First-principles data

CuIn2AsTe2 (I-4m2)
functional: the study of doping limits (r2SCAN+rVV10, against HSE06's band edges)
n-type pinning energy below the CBM: -0.13 eV
VBM-referenced Fermi energy at the hole-doping limit: -0.06 eV
larger of the n-type and p-type doping limits: -0.06 eV

Li2Mg2O3 (R-3m)
functional: r2SCAN meta-GGA
crystal density: 3.04 g/cm3
decomposition energy (negative if stable): 28 meV atom⁻¹
cohesive energy of the solid: 4.68 eV atom⁻¹

TiSn3O5 (Pmc21)
functional: HSEsol
calculated minimum direct band gap: 2.29 eV
crystal density: 5.98 g/cm3
decomposition energy (negative if stable): 95 meV atom⁻¹

Zn3In6P8 (I-4m2, tetragonal)
functional: r2SCAN+rVV10
magnetization M: 0.0 μB per atom

Ca6AlSi2 (Pnma, orthorhombic)
functional: r2SCAN meta-GGA
bulk modulus B_0: 34 GPa

Ba3CaMgSi2N6 (Cc, monoclinic)
functional: r2SCAN meta-GGA
G: 33 GPa
tensile modulus: 87 GPa

Fe3GaB2 (P6/mmm, hexagonal)
functional: r2SCAN meta-GGA
crystal density: 6.69 g/cm3
decomposition energy (negative if stable): 340 meV atom⁻¹
cohesive energy of the solid: 4.75 eV atom⁻¹
density of states at the Fermi energy: 0.28 per eV per atom

Ni11Pd6Au4 (C2/m)
functional: r2SCAN meta-GGA
calculated band gap: 0.0 eV

AgRhS2 (R-3m, rhombohedral), start: r²SCAN
functional: G0W0@r2SCAN
minimum direct band gap E_g (G0W0 on r2SCAN): 1.63 eV
lowest direct bandgap relative to the fundamental bandgap (one-shot GW from r2SCAN): 0.30 eV

CaLaPd6 (P4/mmm, tetragonal)
functional: r2SCAN meta-GGA
G: 40 GPa
tensile modulus: 106 GPa

(0001) Pt3Ag5Ga surface (P-3m1, trigonal), sites: 1
functional: RPA, on RPBE's structures
O adsorption energy (RPA): 2.02 eV
RPA adsorption energy of OH: 0.61 eV
atomic oxygen adsorption energy minus OH adsorption energy within the random-phase approximation (RPA): 1.41 eV

VAs2 (vanadium diarsenide) (I4/mcm, tetragonal), (211) surface plane
functional: r2SCAN meta-GGA
surface energy σ: 1.0 J/m^2

ScZr3C2 (P-3m1, trigonal), isolated O impurity
functional: r2SCAN meta-GGA
E_sol(O_C): -7.49 eV
ΔH_sol(O on C site) at saturation: -0.91 eV
volume change per O atom substituting for C: -5.4 Å^3

(201) Y4GeS4 surface (C2/m, monoclinic)
functional: r2SCAN meta-GGA
surface energy σ: 0.7 J/m^2

Ca3Mg21Mn4O32 (Cmmm, orthorhombic)
functional: r2SCAN+U
largest site-resolved magnetic moment: 2.66 μB
net magnetization: 0.00 T
E(lowest non-FM order) − E(FM): -2 meV per magnetic atom

Rh2MnSi (Fm-3m)
functional: r2SCAN meta-GGA
enthalpy of formation: -0.7 eV atom⁻¹

YS (P4mm)
functional: r2SCAN+rVV10
calculated band gap: 0.0 eV
experiment: YS (Fm-3m): band gap = 0 eV (a metal, no gap)

(30-31) Y2AgSi3 surface (P6/mmm, hexagonal)
functional: r2SCAN meta-GGA
surface energy σ: 1.3 J/m^2

CsSrRu4As4 (P4/mmm)
functional: r2SCAN meta-GGA
enthalpy of formation: -0.6 eV atom⁻¹

(001) Ti5AlGeSi8 surface (I4_1/a, tetragonal)
functional: RPBE
ΔE_N (RPBE): -0.71 eV

CsPt6Te2 (P4/mmm, tetragonal)
functional: r2SCAN+rVV10
magnetization M: 0.0 μB per atom

Cs8(SH)4(SeH)3(OH) (Pm, monoclinic), spin polarisation off
functional: r2SCAN+rVV10
enthalpy of formation: -1.0 eV atom⁻¹

Cu3Au3Ga2Al (P-62m)
functional: r2SCAN meta-GGA
average volume per atom: 15 Å³ per atom

Pt3Rh6Se16 (P2/m, monoclinic)
functional: r2SCAN+rVV10
average volume per atom: 20 Å³ per atom